Calculated properties

[DFT-r2SCAN] monoclinic Cd3Na2O4 (space group C2/m): Cd 4d electron count per atom (filled states) = 9.9, occupied Cd 4d band center relative to the valence band maximum = -6.97 eV, O 2p electron count per atom (filled states) = 5.3, occupied O 2p band center relative to the valence band maximum = -1.93 eV
[DFT-r2SCAN] monoclinic PdTeSe2 (space group P2/c): minimum Pd–Se interatomic distance = 2.50 angstrom, minimum Te–Se interatomic distance = 2.85 angstrom
[DFT-r2SCAN] trigonal IrKAsO6 (space group P312): minimum As–O interatomic distance = 1.85 angstrom, minimum Ir–O interatomic distance = 1.93 angstrom, minimum K–O interatomic distance = 2.73 angstrom
[DFT-r2SCAN] tetragonal Mn2NpGe2 (space group I4/mmm): Im ε_inter at ħω = 3 eV = 12, Im ε_inter at ħω = 5 eV = 9.6
[r2SCAN+rVV10] orthorhombic PtSr3Ba (space group Cmc21): volume per atom = 47 Å³ per atom
[DFT-r2SCAN] Y3RuCu (space group Pmmn): resistivity × MFP, worst axis = 21.6 ×10⁻¹⁶ Ω m²
[DFT-r2SCAN] CaTa2O6 (space group P-31m): conduction-band density-of-states effective mass = 3.8 m_e, effective DOS Nc (T = 300 K) = 1.9e+20 per cm³, gap to the next-higher conduction band = 0.12 eV, hole mass = 3.5 m_e, density-of-states mass md* for holes = 9.2 m_e, hole effective density of states (Nv) at 300 K = 7e+20 per cm³
[DFT-HSE06] trigonal NbTi2Ba3O9 (space group P-3m1): theoretical VBM–CBM gap = 0.0 eV
[DFT-r2SCAN] monoclinic GeIrS (space group P21/c): EFG tensor eigenvalue Vzz for Ge = -20.0 ×10²¹ V/m², electric field gradient asymmetry η at the germanium nucleus = 0.29, magnitude of the Ge quadrupole coupling constant = 95.0 MHz, highest NQR transition frequency for Ge = 15.7 MHz, EFG tensor eigenvalue Vzz for S = 1.64 ×10²¹ V/m², electric field gradient asymmetry η at the sulfur nucleus = 0.77
[DFT-r2SCAN] orthorhombic CrVB4 (space group Immm): Bader partial charge averaged over V sites = 1.33 e, Bader partial charge averaged over Cr sites = 1.12 e, Bader partial charge averaged over B sites = -0.61 e
[DFT-r2SCAN] hexagonal SnNiSc (space group P-62m): shear modulus = 64.4 GPa, E = 163 GPa, Poisson ratio (ν) = 0.26, mass density = 7.02 g cm⁻³, bulk modulus under hydrostatic loading = 114 GPa, Ranganathan–Ostoja-Starzewski anisotropy index = 0.54
[r2SCAN+U+rVV10] trigonal TcNiBr6 (space group P-31m): conduction-band density-of-states effective mass = 6.6 m_e, effective DOS Nc (T = 300 K) = 4.3e+20 per cm³, splitting between the lowest CB and the next like-spin CB = 0.05 eV, hole mass = 3.3 m_e, density-of-states mass md* for holes = 4.5 m_e, hole effective density of states (Nv) at 300 K = 2.4e+20 per cm³
[DFT-r2SCAN] orthorhombic Ni4TiHf2Si4 (space group Immm): unscreened Drude plasma energy = 1.93 eV, smallest principal value of unscreened ħω_p = 1.29 eV, position of the lowest plasmon resonance = 19.33 eV, fraction of incident sunlight absorbed by an opaque specimen = 47 %, daylight transmission at 10 nm thickness = 25 %, spectral extent of optical hyperbolicity = 0.00 eV
[DFT-r2SCAN] tetragonal Ni5TiSi (space group P4/mmm): plasma energy ħω_p = 2.72 eV, Fermi-surface rms average of vF = 4.28 ×10⁵ m/s, electrical resistivity times electron MFP = 33.1 ×10⁻¹⁶ Ω m², smallest principal plasma frequency = 2.62 eV, maximum plasma frequency = 2.77 eV, product of bulk resistivity and mean free path (ρ0λ) along the optimal axis = 31.7 ×10⁻¹⁶ Ω m²
[DFT-r2SCAN] monoclinic Sc6GeP2S3 (space group C2/m): volume per atom = 19 Å³ per atom
[r2SCAN+rVV10] monoclinic In2Sr10N3 (space group C2/m): magnetisation μ0M = 0.025 T, spin polarization P at the Fermi energy = 81 %